Simulation summary

NiMnCaP2 in No. 119, neutral Mn vacancy (V_Mn), 25-atom supercell by HISS → density of states within about 0.4 eV of the Fermi level 0.234 states/eV per atom
Pd6Pt2V in No. 69 by WC → density of states within about 0.4 eV of the Fermi level 1.053 states/eV per atom
ordered YGa0.75Al0.25 in No. 25, neutral Y on the Ga site (Y_Ga) (site 3 of 3), 32-atom supercell by r2SCAN → density of states within about 0.4 eV of the Fermi level 0.754 states/eV per atom
Cr3Si-type AlMo3 by LDA → density of states within about 0.4 eV of the Fermi level 0.437 states/eV per atom
AlMo14W in No. 123, neutral Mo vacancy (V_Mo) (site 1 of 5), 32-atom supercell by vdW-DF-C09 → density of states within about 0.4 eV of the Fermi level 0.755 states/eV per atom
Nb5C2 in C2/c by PBEsol → density of states within about 0.4 eV of the Fermi level 0.641 states/eV per atom, shear modulus (Hill average) 76.62 GPa, Young's modulus (Hill average) 206.5 GPa, Poisson's ratio (Hill average) 0.347, longitudinal speed of sound in a polycrystal 6.392 km/s, transverse speed of sound in a polycrystal 3.091 km/s
Pt2Ta in No. 71, neutral interstitial H (H_i), 27-atom supercell by r2SCAN+SOC → density of states within about 0.4 eV of the Fermi level 0.479 states/eV per atom
fluorite-type CoSi2 in No. 225 by HSE06 → density of states within about 0.4 eV of the Fermi level 0.218 states/eV per atom
Ga8RhSc2 in No. 65, Ta incorporated on the Sc sublattice (Ta_Sc), substituted fraction x = 1/6 by optB86b-vdW → density of states within about 0.4 eV of the Fermi level 0.341 states/eV per atom
Ta2Te3, sheet by r2SCAN+SOC (remark: doubtful) → density of states within about 0.4 eV of the Fermi level 0.354 states/eV per atom
CuPd2Mg6 in No. 164 by r2SCAN+rVV10 → density of states within about 0.4 eV of the Fermi level 0.317 states/eV per atom
Mg4La5Ag in P4/mmm by HSE06 → density of states within about 0.4 eV of the Fermi level 0.851 states/eV per atom